Calculated properties

formula  space group  system  functional  result  measured
Sr3SiCl2  Immm, no. 71  -  r²SCAN+rVV10  theoretical density 3.27 g cm⁻³; decomposition energy ΔEd (compound minus competing phases) 32 meV/atom; cohesive energy 3.87 eV/atom  -
δ-gallium monoselenide  P63mc, no. 186  -  r²SCAN+rVV10  theoretical density 5.03 g cm⁻³; decomposition energy ΔEd (compound minus competing phases) -90 meV/atom; cohesive energy 3.54 eV/atom  GaSe (phase not stated): density 5.03 g/cm³ (298 K)
Bi2CoSc6  P-62m, no. 189  -  r²SCAN+rVV10  theoretical density 6.11 g cm⁻³; decomposition energy ΔEd (compound minus competing phases) 7 meV/atom; cohesive energy 4.43 eV/atom; electronic DOS g(EF) 0.60 per eV per atom  -
Cu16Cd7NiSn8S32  Fmm2  -  r²SCANh  theoretical density 4.75 g cm⁻³; decomposition energy ΔEd (compound minus competing phases) 1 meV/atom  -
RuSn7Zn8Cu16S32  Cm, no. 8  -  r²SCANh  theoretical density 4.62 g cm⁻³; decomposition energy ΔEd (compound minus competing phases) 31 meV/atom  -
In3Cd2Co2Zr4  P2/m, no. 10  -  DFT (r2SCAN)  theoretical density 7.88 g cm⁻³; decomposition energy ΔEd (compound minus competing phases) 38 meV/atom; cohesive energy 4.09 eV/atom; electronic DOS g(EF) 0.58 per eV per atom  -
Dy2O5C  Cmcm, no. 63  -  DFT (r2SCAN)  theoretical density 7.19 g cm⁻³; decomposition energy ΔEd (compound minus competing phases) -31 meV/atom  -
K2SnBi  Pbcm  -  DFT (r2SCAN)  theoretical density 4.51 g cm⁻³; decomposition energy ΔEd (compound minus competing phases) -15 meV/atom; cohesive energy 2.26 eV/atom; electronic DOS g(EF) 0.18 per eV per atom  -
ZnRu2Sc3C  P4/mmm, no. 123  -  DFT (r2SCAN)  theoretical density 6.21 g cm⁻³; cohesive energy 5.29 eV/atom; electronic DOS g(EF) 0.70 per eV per atom  -
BiSnNa2  Pbcm, no. 57  -  r²SCAN+rVV10  theoretical density 5.31 g cm⁻³; decomposition energy ΔEd (compound minus competing phases) 3 meV/atom; cohesive energy 2.41 eV/atom; electronic DOS g(EF) 0.22 per eV per atom  -
Nb2LiO5  Cmcm, no. 63  -  DFT (r2SCAN)  theoretical density 4.52 g cm⁻³; decomposition energy ΔEd (compound minus competing phases) 49 meV/atom; cohesive energy 6.31 eV/atom; electronic DOS g(EF) 0.14 per eV per atom  -
half-Heusler CuMgSb  -  -  DFT (r2SCAN)  theoretical density 5.88 g cm⁻³; decomposition energy ΔEd (compound minus competing phases) -50 meV/atom; cohesive energy 3.05 eV/atom; electronic DOS g(EF) 0.11 per eV per atom  -
MgBr2  P-3m1  -  r²SCAN+rVV10  theoretical density 3.85 g cm⁻³; cohesive energy 3.30 eV/atom  density 3.72 g/cm³ (trigonal), cohesive energy 222.9 kcal/mol
cuprite (red copper oxide)  -  -  DFT (r2SCAN)  theoretical density 6.20 g cm⁻³; cohesive energy 4.02 eV/atom  density 6 g/cm³ (293 to 298 K), cohesive energy 3.77 eV per atom (heats of formation)
AgBiTe  C2/m  -  r²SCAN+rVV10  theoretical density 7.75 g cm⁻³; decomposition energy ΔEd (compound minus competing phases) 163 meV/atom; cohesive energy 2.73 eV/atom; electronic DOS g(EF) 0.11 per eV per atom  -
Sb4As3  R-3m, no. 166  spin-unpolarized  r²SCAN+rVV10  theoretical density 6.31 g cm⁻³; cohesive energy 2.84 eV/atom; electronic DOS g(EF) 0.147 per eV per atom  -
CAs  P63/mmc, no. 194  spin-unpolarized  DFT (r2SCAN)  theoretical density 4.68 g cm⁻³; cohesive energy 4.60 eV/atom  -
Ba2Al7Si  P4mm  -  DFT (r2SCAN)  theoretical density 3.53 g cm⁻³; decomposition energy ΔEd (compound minus competing phases) 19 meV/atom; cohesive energy 3.67 eV/atom; electronic DOS g(EF) 0.25 per eV per atom  -
GaSiO3  P-31m  -  DFT (r2SCAN)  theoretical density 4.24 g cm⁻³; decomposition energy ΔEd (compound minus competing phases) 59 meV/atom; cohesive energy 5.67 eV/atom  -
Rh4NiGe2  R-3m, no. 166  -  DFT (r2SCAN)  theoretical density 10.34 g cm⁻³; decomposition energy ΔEd (compound minus competing phases) 5 meV/atom; cohesive energy 5.28 eV/atom; electronic DOS g(EF) 0.47 per eV per atom  -
URb2Si4O12  P-1, no. 2  -  r²SCAN+rVV10  theoretical density 4.10 g cm⁻³; decomposition energy ΔEd (compound minus competing phases) -19 meV/atom; cohesive energy 6.24 eV/atom  -
InAgSiSe4  I-4, no. 82  -  r²SCAN+rVV10  theoretical density 5.29 g cm⁻³; decomposition energy ΔEd (compound minus competing phases) -3 meV/atom; cohesive energy 3.57 eV/atom  -
Mn5Cu3Li4O16  Cm, no. 8  -  DFT (r2SCAN)  theoretical density 4.77 g cm⁻³; cohesive energy 4.59 eV/atom; electronic DOS g(EF) 0.166 per eV per atom  -
TaSn3Hf12O32  P1, no. 1  -  r²SCAN0  theoretical density 9.19 g cm⁻³; decomposition energy ΔEd (compound minus competing phases) 64 meV/atom  -